Computed values

fluorinated monoclinic HfO2(-111), with 18.3 F per nm², surface F atom (bonded to 2 Hf; 1.4 Å below the adsorbate-free surface's top heavy atom) beside intact adsorbed Sn(NMe2)4, coverage 0.76 per nm²; r2SCAN ΔSCF on r2SCAN+rVV10 geometries (remark: its lab check passed, but had no case like this; the surface is metastable, as it has a lower form; a bond of the surface opens); F 1s core-level binding energy (CLBE, from the surface's pre-adsorption vacuum level, aligned to one measured peak) 693.11 eV
pristine C54 TiSi$_{2}$(001), F atom (bonded to Ti of the surface) of reacted TaF5 (split into F4Ta (on Si and Ti) and F (on Ti)), adsorbate coverage of 0.64 per nm²; RPBE ΔSCF on r2SCAN+rVV10 geometries (remark: its lab check passed, but had no case like this; the thin slab distorts; the surface is metastable, as it has a lower form; other products may be lower); F 1s binding energy (referenced to the Fermi level, calibrated to one measured line) 683.62 eV
(0001) face of beta-Si$_{3}$N$_{4}$ with surface densities of 6.0 nm⁻² F and 6.0 nm⁻² NH, surface F atom (bonded to Si, and to Al of the adsorbate; level with the adsorbate-free surface's top heavy atom) beside intact adsorbed AlMe3, adsorbate coverage of 0.67 per nm²; PBEsol ΔSCF on r2SCAN+rVV10 geometries (remark: its lab check passed, but had no case like this; at best metastable, as a reacted form is lower); F 1s core-level binding energy (CLBE, from the surface's pre-adsorption vacuum level, aligned to one measured peak) 692.48 eV
SiO$_{2}$(101) (α-cristobalite, single SiOH: 4.9 nm⁻²), F atom (in F4W; bonded to W; accepting an H bond from O; one of 2 alike) of the adsorbed product of the step O-H* + O-WF5* → (O)2WF4* + HF (earlier: WF6 binds at O-H and loses F as HF), adsorbate coverage of 0.61 per nm²; r2SCAN ΔSCF on r2SCAN+rVV10 geometries (remark: its lab check passed, but had no case like this; the product may have lower forms; less sure, as electrons probably drifted into a level that the hole pulls down); F 1s core-level binding energy (CLBE, from the surface's pre-adsorption vacuum level, aligned to one measured peak) 691.90 eV
wurtzite ZnO(10$\bar{1}$0) bearing 11.9 F per nm² after fluorination, F atom (bonded to 3 Zn of the surface) of reacted F2 (split into 2 × F (on Zn)), adsorbate coverage of 0.75 per nm²; PBEsol ΔSCF on r2SCAN+rVV10 geometries (remark: its lab check passed, but had no case like this; the surface is metastable, as it has a lower form; other products may be lower); F 1s core-level binding energy (CLBE, from the surface's pre-adsorption vacuum level, aligned to one measured peak) 691.72 eV
bare (0001)-oriented slab of hexagonal La$_{2}$O$_{3}$, F atom (bonded to 2 La of the surface) of reacted ClF3 (split into ClF (on La) and 2 × F (on La)), adsorbate coverage of 0.83 per nm²; r2SCAN ΔSCF on r2SCAN+rVV10 geometries (remark: its lab check passed, but had no case like this; other products may be lower; a little less sure, as it converged slowly); F 1s core-level binding energy (CLBE, from the surface's pre-adsorption vacuum level, aligned to one measured peak) 688.58 eV
OH/H-terminated AlN(10$\bar{1}$0) (one OH on each top-layer Al, one H on each top-layer N), F atom (bonded to W; one of 5 alike) of intact adsorbed WF6, adsorbate coverage of 1.08 per nm²; PBEsol ΔSCF on r2SCAN+rVV10 geometries (remark: its lab check passed, but had no case like this; the surface is metastable, as it has a lower form; partly dissociated, with a bond stretched by over 18%; at best metastable, as a reacted form is lower; a bond of the surface opens); F 1s core-level binding energy (CLBE, from the surface's pre-adsorption vacuum level, aligned to one measured peak) 690.29 eV
bare α-Al2O3(0001), F atom (bonded to C) of intact adsorbed CH2F2, coverage 0.73 per nm²; PBEsol ΔSCF on r2SCAN+rVV10 geometries (remark: its lab check passed, but had no case like this); F 1s core-level binding energy (CLBE, from the surface's pre-adsorption vacuum level, aligned to one measured peak) 693.89 eV
clean β-Ga$_{2}$O$_{3}$(010) slab, F atom (bonded to 2 Ga of the surface) of reacted SiF4 (split into F3Si (on Ga and O) and F (on Ga)), adsorbate coverage of 0.73 per nm²; PBEsol ΔSCF on r2SCAN+rVV10 geometries (remark: its lab check passed, but had no case like this; the surface is metastable, as it has a lower form; other products may be lower); F 1s core-level binding energy (CLBE, from the surface's pre-adsorption vacuum level, aligned to one measured peak) 691.38 eV
bare GaN(10-10), F atom (bonded to 2 Ga of the surface) of reacted NF3 (split into N2 (with N from the slab, on Ga) and 3 × F (on Ga)), coverage 1.01 per nm²; PBEsol ΔSCF on r2SCAN+rVV10 geometries (remark: its lab check passed, but had no case like this; other products may be lower); F 1s core-level binding energy (CLBE, from the surface's pre-adsorption vacuum level, aligned to one measured peak) 690.50 eV
chlorinated rutile TiO2(110), with 2.6 terminal Cl and 2.6 bridging Cl per nm², F atom (bonded to 2 Ti of the surface) of reacted F2 (split into 2 × F (on Ti)), coverage 0.87 per nm²; r2SCAN ΔSCF on r2SCAN+rVV10 geometries (remark: its lab check passed, but had no case like this; other products may be lower); F 1s core-level binding energy (CLBE, from the surface's pre-adsorption vacuum level, aligned to one measured peak) 691.12 eV